DFT results

orthorhombic Sc2TaNbO8 (space group Immm)
functional: DFT (PBEsol)
mean distance from Nb to its 6 nearest neighbours: 1.994 Å

monoclinic Hf4Nb3C7 (space group C2/m)
functional: r2SCAN meta-GGA
mean distance from Nb to its 6 nearest neighbours: 2.261 Å